Calculated properties

Cr2O [Pbcn] | DFT-HSE06 | calculated bandgap energy: 0.0 eV
SrMoS4 [I41/amd, tetragonal], (001) in-plane biaxial strain of +4.5%, no out-of-plane cell relaxation | DFT-HSE06 | conduction-band effective mass: 0.68 mₑ